Calculated properties

Q: What does PBE give for NiPtCo(1 0 0) surface (Imm2) (5.3 Å film)?
A: The E_surf is 2.09 J m-2.

Task: estimate the PBEsol result for ordered In0.5Al0.5P(1 0 0) surface (Pmn2_1) (8.0 Å film).
Answer: E_surf 0.71 J m-2

Task: estimate the AM05 result for the (101) surface of tetragonal WSi2 (I4/mmm) (12.0 Å film) (remark: doubtful: it includes the strain energy of another functional's geometry).
Answer: E_surf 2.54 J m-2

Q: What does PBEsol give for the (0001) surface of Co3Ga (P63/mmc) (4.0 Å film)?
A: The E_surf is 1.88 J m-2.

Task: estimate the SevenNet-l3i5 (machine-learned potential) result for MoTiP2(0 1 0) surface (Imm2) (9.9 Å film).
Answer: E_surf 2.05 J m-2

Task: estimate the PBEsol result for trigonal Ti2C(11-20) surface (R-3m) (7.7 Å film) (remark: doubtful: it includes the strain energy of another functional's geometry).
Answer: E_surf 3.30 J m-2

Q: What does PBE give for m-HfO2(0 1 0) surface (7.8 Å film) (remark: doubtful: it includes the strain energy of another functional's geometry)?
A: The E_surf is 2.50 J m-2.

Task: estimate the PET-MAD-S 1.6 (machine-learned potential) result for the (11-20) surface of Zn5Se2Te3 (R3m) (8.5 Å film).
Answer: E_surf 0.34 J m-2